| formula | space group | functional | result | measured |
|---|---|---|---|---|
| KB6 | Pm-3m | r²SCAN | mass density 2.32 g/cm^3; decomposition energy (negative if stable) -8 meV per atom; cohesive energy (E_coh) 5.49 eV atom⁻¹; DOS at the Fermi level 0.16 per eV per atom | density 2.28 g/cm³ (cubic) |
| CuZn2RhO4 | R-3m | r²SCAN | mass density 6.35 g/cm^3; decomposition energy (negative if stable) 21 meV per atom; cohesive energy (E_coh) 4.15 eV atom⁻¹ | - |
| sodium indium telluride NaInTe2 | Pna21 | r2SCAN+rVV10 | mass density 4.31 g/cm^3; decomposition energy (negative if stable) 29 meV per atom; cohesive energy (E_coh) 2.90 eV atom⁻¹ | - |
| lead magnesium fluoride PbMg2F6 | P-31m | r2SCAN+rVV10 | mass density 4.97 g/cm^3; decomposition energy (negative if stable) 37 meV per atom; cohesive energy (E_coh) 4.75 eV atom⁻¹ | - |
| PaOs2 intermetallic | Fd-3m | r²SCAN | mass density 18.86 g/cm^3; decomposition energy (negative if stable) 49 meV per atom; cohesive energy (E_coh) 7.82 eV atom⁻¹; DOS at the Fermi level 1.90 per eV per atom | - |
| zinc niobium nitride Zn3NbN4 | P-43m | r²SCAN | mass density 5.80 g/cm^3; decomposition energy (negative if stable) 149 meV per atom; cohesive energy (E_coh) 4.08 eV atom⁻¹; DOS at the Fermi level 0.57 per eV per atom | - |
| Ca3 Mg1 O8 Si2 | P21/c | r²SCAN | mass density 3.33 g/cm^3; decomposition energy (negative if stable) 17 meV per atom; cohesive energy (E_coh) 6.11 eV atom⁻¹ | density 3.33 g/cm³ (merwinite) |
| Ge1 S1 Se3 Sn1 Sr1 | Ama2 | r2SCAN+rVV10 | mass density 4.84 g/cm^3; decomposition energy (negative if stable) 8 meV per atom; cohesive energy (E_coh) 3.94 eV atom⁻¹ | - |
| Cu1 F1 Sr1 Te1 | P4/nmm | r2SCAN+rVV10 | mass density 6.09 g/cm^3; decomposition energy (negative if stable) -2 meV per atom; cohesive energy (E_coh) 4.50 eV atom⁻¹ | - |
| lithium titanium nitride Li5TiN3 | Imm2 | r2SCAN+D4 | mass density 2.47 g/cm^3; decomposition energy (negative if stable) -104 meV per atom | Li5TiN3 (cubic, Ia-3): density 2.3 g/cm³ |
| cubic perovskite SrPdH3 | - | r²SCAN | mass density 5.86 g/cm^3; DOS at the Fermi level 0.13 per eV per atom | - |
| KSbTe2 | C2/c | r2SCAN+rVV10 | mass density 4.44 g/cm^3; decomposition energy (negative if stable) 25 meV per atom; cohesive energy (E_coh) 2.77 eV atom⁻¹ | - |
| Na3Hg6Sn4F23 | P1 | r²SCAN | mass density 5.87 g/cm^3; decomposition energy (negative if stable) 33 meV per atom; cohesive energy (E_coh) 3.42 eV atom⁻¹ | - |
| Pb3ZrO6 | R3 | r²SCAN | mass density 9.05 g/cm^3; decomposition energy (negative if stable) 58 meV per atom; cohesive energy (E_coh) 5.00 eV atom⁻¹ | - |
| Br1 F4 Na1 | I4/mcm | r2SCAN+rVV10 | mass density 3.59 g/cm^3; decomposition energy (negative if stable) -82 meV per atom; cohesive energy (E_coh) 2.74 eV atom⁻¹ | - |
| Cu1 Li1 S4 Sb2 | Pmn21 | r2SCAN+rVV10 | mass density 4.34 g/cm^3; cohesive energy (E_coh) 3.51 eV atom⁻¹ | - |
| C1 Cu1 N1 | R3m | r2SCAN+D4 | mass density 3.27 g/cm^3; decomposition energy (negative if stable) 383 meV per atom | C1 Cu1 N1 (phase not stated): density 2920 kg/m³ (298 K) |
| C2 Ga1 Li1 N4 | C2/m | r2SCAN+D4 | mass density 3.22 g/cm^3; decomposition energy (negative if stable) 92 meV per atom | - |
| potassium palladium bismuth sulfide KPd3BiS2 | R-3m | r²SCAN | mass density 6.12 g/cm^3; cohesive energy (E_coh) 3.55 eV atom⁻¹; DOS at the Fermi level 0.571 per eV per atom | - |
| potassium sodium thallium oxide K2Na3TlO4 | Pnnm | r²SCAN | mass density 4.08 g/cm^3; decomposition energy (negative if stable) -7 meV per atom; cohesive energy (E_coh) 3.16 eV atom⁻¹ | - |
| sodium palladium selenide Na2PdSe2 | Cmcm | r²SCAN | mass density 4.46 g/cm^3; cohesive energy (E_coh) 3.21 eV atom⁻¹ | - |
| barium hafnium tungsten oxide BaHfWO6 | P312 | r²SCAN | mass density 6.96 g/cm^3; cohesive energy (E_coh) 6.81 eV atom⁻¹ | - |
| KPd3Bi4 | P-3m1 | PBEsol | mass density 9.35 g/cm^3; DOS at the Fermi level 0.44 per eV per atom | - |
| Cl3 Mg1 Rh1 Se1 | P21/m | r2SCAN+rVV10 | mass density 4.06 g/cm^3; decomposition energy (negative if stable) 7 meV per atom; cohesive energy (E_coh) 3.87 eV atom⁻¹ | - |